| formula | symmetry | method | result |
|---|---|---|---|
| Co3Pt | C2/m | r²SCAN+SOC | orbital moments (spins along [−0.61 0 1], Pt) 0.091 μB |
| tetragonal NiPt₈ | #139 | r²SCAN+SOC | orbital moments (spins along a, Ni) 0.008 μB; orbital moments (spins along [0 1 −0.45], Ni) 0.014 μB |
| cubic TiFePtAl | #216 | r²SCAN+SOC | orbital moments (spins along c, Fe) 0.015 μB; orbital moments (spins along a, Fe) 0.021 μB |
| orthorhombic FeIn₂SbO₇ | #74 | r²SCAN+SOC | orbital moments (spins along b, Fe) 0.017 μB; orbital moments (spins along c, Fe) 0.014 μB |
| Sc3Zr2Fe2 | C2/m | r²SCAN+SOC | orbital moments (spins along [−0.05 0 1], Zr) -0.012 μB; orbital moments (spins along [−0.05 0 1], Fe) 0.038 μB; orbital moments (spins along b, Fe) 0.040 μB |
| tetragonal BaFeRuAs₂ | #119 | r²SCAN+SOC | orbital moments (spins along [1 −1 0], Fe) 0.074 μB; orbital moments (spins along [110], Fe) 0.074 μB |
| monoclinic Fe₂Pd₇Cu₂ | #12 | r²SCAN+SOC | orbital moments (spins along [−0.97 0 1], Fe) 0.060 μB; orbital moments (spins along [−0.97 0 1], Cu) 0.003 μB; orbital moments (spins along b, Fe) 0.058 μB |
| tetragonal Ni₂Pt₆Ga | #136 | r²SCAN+SOC | orbital moments (spins along c, Ni) 0.005 μB; orbital moments (spins along [110], Ni) 0.015 μB |
| orthorhombic Sc₆MnGa₅ | #71 | r²SCAN+SOC | orbital moments (spins along a, Mn) 0.020 μB; orbital moments (spins along b, Mn) 0.011 μB |
| monoclinic Mn₂WO₅ | #15 | r²SCAN+SOC | orbital moments (spins along [1 0 0.89], W) -0.004 μB |
| hexagonal FeCoSi | #189 | r²SCAN+SOC | orbital moments (spins along c, Fe) 0.062 μB; orbital moments (spins along a, Fe) 0.044 μB |
| CrMnFe | I4mm | r²SCAN+SOC | orbital moments (spins along c, Cr) -0.011 μB; orbital moments (spins along c, Mn) 0.008 μB; orbital moments (spins along c, Fe) 0.043 μB; orbital moments (spins along a, Cr) -0.015 μB; orbital moments (spins along a, Mn) 0.010 μB; orbital moments (spins along a, Fe) 0.046 μB |
| hexagonal Sc₆FeGe₂ | #189 | r²SCAN+SOC | orbital moments (spins along c, Fe) 0.043 μB; orbital moments (spins along a, Fe) 0.045 μB |
| orthorhombic Cr₂Mn | #63 | r²SCAN+SOC | orbital moments (spins along b, Mn) 0.007 μB; orbital moments (spins along c, Mn) 0.006 μB |
| monoclinic Ni₈Ir₂Ga | #12 | r²SCAN+SOC | orbital moments (spins along [0.30 0 1], Ir) 0.076 μB; orbital moments (spins along [−0.85 0 1], Ir) 0.105 μB |
| orthorhombic V₆Mn₅Co | #71 | r²SCAN+SOC | orbital moments (spins along b, Co) 0.020 μB |